DFT results

monoclinic ZrO2 (P21/c), Ga on Zr's site next to Nb on Zr's site, charge -1, spin 1/2, about C1 symmetry, nucleus: Nb with 7 O at 1.99 to 2.28 Å, part of the defect and with the most spin | HSE06 hybrid DFT (remark: transition-metal guests' couplings missed their lab check; much of the isotropic part may be the PAW potential's error; the PAW potential put a test molecule's isotropic part far off; the orbital term is left out, and may be large) | isotropic ⁹³Nb hyperfine coupling a: -240 MHz
monoclinic HfO$_{2}$ (P2$_{1}$/c), Sr$_\text{Hf}$–Nb$_\text{Hf}$ complex, charge 0, spin 1/2, about C1 symmetry, nucleus: Nb with 7 O at 1.83 to 2.27 Å, part of the defect, 3.87 Å from the atom with the most spin | HSE06 hybrid DFT (remark: transition-metal guests' couplings missed their lab check; this charge is never the stable one) | isotropic ⁹³Nb hyperfine coupling a: -0.28 MHz | axial ⁹³Nb hyperfine coupling b (A∥ = a + 2b): 0.23 MHz